When one N2 molecule in a-Zr2Al2O7 (static geometry at the minimum-energy site of one simulation cell, centre 2.51 Å from the closest atom of the guest-free glass, closest contact N···Al = 2.16 Å) is calculated with r2SCAN+rVV10 (remark: a learned potential made the glass; for the intact gas, which may also react with the glass), the molecular Bader charge is -0.17 e, the molecular bond distance d_mol is 1.109 Å, the maximum host-atom displacement is 0.14 Å and the host strain energy is 0.24 eV.